With HSE06, we obtain for an Al interstitial (Al<sub>i</sub>) in 2H-AlN (net spin 0 μB at charge +3 and 1 μB at charge +2, in a metastable form at charge +2) (remark: one charge is never the lowest (negative U); such values missed their lab check) a relaxation energy in charge state +3, from the equilibrium geometry of charge state +2 of 1.72 eV.
With r²SCAN+rVV10 in VASP, we obtain for TiCl<sub>4</sub>/Ag(111), clean surface (coverage 0.87 per nm², intact) (remark: this method missed its lab check) an energy of adsorption, negative when adsorption is favorable of -0.88 eV.
Calculations on the gas-phase product complex of the ligand metathesis Co(acac)2 + SiH<sub>2</sub>Cl<sub>2</sub> → Co(acac)Cl + SiH<sub>2</sub>ClOC(CH<sub>3</sub>)(CHC(CH<sub>3</sub>)(O)) (quartet; acac: acetylacetonate) with PBE0-D3(BJ)//ωB97X-D3(BJ) (remark: not checked against measurements) yield a ΔH(298 K) relative to separated reactants of -46.4 kJ mol⁻¹.
With HSE06 on r²SCAN geometries, we obtain for an O atom (bonded to 3 In and 1 Ga; 3.08 Å from the defect) at interstitial H (charge -1; as H on metal; nearest metals In at 1.8 Å, In at 2.3 Å, Ga at 2.4 Å, Ga at 2.6 Å and Ga at 2.9 Å) in amorphous In-Ga oxide (In:Ga = 3:1) (remark: such values missed their lab check; a learned potential made the glass; it may ionize in a larger cell; usually not the lowest form at this charge) a ¹⁷O C_Q of -2.51 MHz.
Calculations on a surface Ti atom (bonded to 8 Si, and to Cl and Mo of the adsorbate; level with the adsorbate-free surface's top heavy atom; one of 2 alike) beside reacted MoCl5 (split into Cl3Mo (on Si and Ti) and 2 × Cl (on Ti)) on clean C54-TiSi<sub>2</sub>(001) (coverage 0.64 per nm²) with r²SCAN on r²SCAN+rVV10 geometries (remark: the thin slab distorts; the surface is metastable, as it has a lower form; may be in another magnetic state; other products may be lower; may include a change of magnetic state) yield a net Bader charge of the core-ionized titanium atom, core-hole charge included of 0.97 e and a local spin moment of Ti in the presence of the core hole of -2.00 μ_B.
With r2SCAN, we obtain for an O atom (bonded to 3 Ga; 3.07 Å from the defect) at an O vacancy (charge 0; the missing O was bonded to 1 In, 1 Ga and 1 Zn; nearest metals Zn at 2.1 Å, In at 2.3 Å, Ga at 2.5 Å, Ga at 2.6 Å and Zn at 3.2 Å) in In-Ga-Zn oxide (amorphous, 3:2:1 metal atomic ratio) (remark: such values missed their lab check; a learned potential made the glass) a ¹⁷O C_Q of 5.68 MHz and an EFG tensor asymmetry of 0.42.
With PBEsol on HSE06 geometries, we obtain for a pair made of a Sc atom occupying a Zr lattice site and a N atom occupying an O lattice site (Sc<sub>Zr</sub>–N<sub>O</sub>) in monoclinic ZrO<sub>2</sub> in #14 (charge -1, spin 1/2, on the O site with 4 Zr at a mean 2.21 Å, about C1 symmetry, nucleus: Zr with 6 O at 2.09 to 2.25 Å and 1 N at 2.21 Å, 2.21 Å from the atom with the most spin) (remark: this charge is never the stable one; the isotropic part is numerically unsure by about 3 MHz; the isotropic part lacks core polarization) an isotropic component of the ⁹¹Zr hyperfine tensor of 8.72 MHz.
With HSE06-D3(BJ)//r²SCAN+rVV10, we obtain for the ligand transfer F* + CCl4 → Cl* + CFCl3, which hands Cl to a top Si atom (originally bonded to 3 O and 1 F) on amorphous SiO2 with 4.1 F per nm² (1.45 nm² cell) (remark: r2SCAN+rVV10 missed its lab check on barriers; a higher saddle may lie on the way; one patch of a glass that a learned potential made; the saddle covers only part of the step; the saddle may be that of another motion; the surface is metastable, as it has a lower form) an energy barrier from the adsorbed state of 2.45 eV, an energy of the TS referenced to the separated reactants of 1.89 eV, a backward barrier from the adsorbed product state of 1.78 eV and a highest overall barrier between any state and a later state, with the desorption step counted of 2.45 eV.
Calculations on a lone Ti atom adsorbed on Au(111) with both in-plane lattice constants expanded by 3% with r²SCAN+rVV10 (remark: this method missed its lab check on metal adatoms; functionals disagree on its spin; one such structure, met by chance) yield an E<sub>ads</sub> (free-atom reference) after it has entered or rearranged the surface of -5.073 eV.
Calculations on AlH3(N(CH3)3) adsorbed on Al/Co-terminated CoAl(110) precovered with 14.3 Al per nm² (0.91 nm² cell) with rev-vdW-DF2 (remark: this method missed its lab check on clean surfaces; it may split as it lands) yield a weakening of adsorption relative to the clean surface (positive if weaker) of 1.72 eV.
Calculations on O on P's site in zinc-blende GaP in F-43m (charge +1, C3v symmetry, local vibrational mode: the 2nd highest of 2 found about its light atoms, in a phonon gap) with HSE06 at r²SCAN's lattice (remark: its lab check passed, but had no case like this) yield a harmonic frequency calculated in the 64-atom host supercell with one k-point of 288 cm⁻¹.
Calculations on bulkward diffusion of S at ε-TaN(10-11) (N termination) (1.2 S atoms/nm², from its most stable site on the surface to that 2.15 to 4.3 Å deep) with r²SCAN+rVV10 on rescaled rev-vdW-DF2 geometries (remark: not checked against measurements; the saddle leads to a state with a displaced host atom) yield an overall energy barrier without zero-point correction of 10.57 eV.
Calculations on Ta migration by the vacancy mechanism in Mo3Si in Pm-3n (on Mo's site, paired with a vacancy of Mo) with optB86b-vdW on r²SCAN geometries (remark: the same calculation in r2SCAN missed its lab check; an upper bound) yield an activation energy for diffusion with a frozen-in vacancy concentration of 3.08 eV.
With r²SCAN+rVV10, we obtain for the reaction N-SiH2(NEt2)* + NH2 → N-SiH2(NEtCHMe)* + NH3 (hydrogen abstraction by a radical; following N-H* + SiH2(NEt2)2 → N-SiH2(NEt2)* + HNEt2; the grafted Si is bonded to one NH of the surface) on β-Si3N4(0001) with 6.0 NH2 and 6.0 NH per nm² (1.50 nm² cell) (remark: no other adsorption site was searched) a zero-point energy correction to the adsorption energy before reaction of 0.04 eV.
With transition-state theory with Eckart tunneling on ωB97M-V//ωB97X-D3(BJ), we obtain for the gas-phase protolysis of the Rh–Cp bond in Rh(CH2CHCHCH2)Cp by PH<sub>3</sub>, giving Rh(CH<sub>2</sub>CHCHCH<sub>2</sub>)(PH<sub>2</sub>) + CpH (remark: this method missed its lab check on rates) a log10 of the fraction of collisions leading to reaction at 100 °C (high-pressure limit) of -23.8, a log10 of the fraction of collisions leading to reaction at 200 °C (high-pressure limit) of -19.7, a log10 of the fraction of collisions leading to reaction at 300 °C (high-pressure limit) of -17.0 and a log10 of the fraction of collisions leading to reaction at 400 °C (high-pressure limit) of -15.1.
Calculations on a single Au adatom on monolayer h-BN under 1.5% of biaxial tension with transition-state theory on r²SCAN+rVV10 (remark: this method missed its lab check on barriers) yield a single-path hopping rate in the most favourable direction at 25 °C of 2.5e+10 s⁻¹ and a single-path hopping rate in the most favourable direction at 100 °C of 5.6e+10 s⁻¹.